At the hybrid DFT (HSE06) level, Ba$_4$Pb$_2$HfO$_8$ (#139) (remark: doubtful: the cell and its end members may not have kept one structure) shows a ΔH$_{mix}$ relative to Ba$_6$HfO$_8$ (Fm$\bar{3}$m) and Pb$_6$HfO$_8$ (Fm$\bar{3}$m) of -16.06 meV/atom.